PbSi₅Ge₆ (P3m1), Bi incorporated on the Ge sublattice (site 2 of 6), 1 in 18; SG4; near-Fermi-level density of states (DOS, window half-width ≈ 0.4 eV): 0.269 states/eV per atom
La₂Ru₂CGe₂ (C2/m), Ca incorporated on the La sublattice, 1 in 8; DFT-PBEsol; near-Fermi-level density of states (DOS, window half-width ≈ 0.4 eV): 0.503 states/eV per atom